Calculated properties

1. amorphous InGaZnO4 (cooled at 3 K/ps), Zn atom (bonded to 4 O; 2.82 Å from the defect) at an O vacancy (charge +2; the missing O was bonded to 2 Ga and 1 Zn; nearest metals Ga at 1.9 Å, Ga at 2.0 Å, Zn at 2.7 Å, Zn at 2.8 Å and Zn at 3.2 Å): r²SCAN (remark: such values missed their lab check; a learned potential made the glass) quadrupole coupling C_Q of ⁶⁷Zn 29.8 MHz, field-gradient asymmetry η 0.39
2. gas-phase reaction WCl5 + SiH(OSiH3)3 → W(Si(OSiH3)3)Cl4 + HCl, second reactant: a molecular model of a hydride; surface modeled: silica: ωB97X-D3(BJ) W-Cl distance (reacting bond in the first reactant) 2.30 Å, W-Cl Mayer bond order (reacting bond in the first reactant) 1.10, Hirshfeld charge on the W in the first reactant 0.51 e, H-Si distance (reacting bond in the second reactant) 1.47 Å, H-Si Mayer bond order (reacting bond in the second reactant) 0.97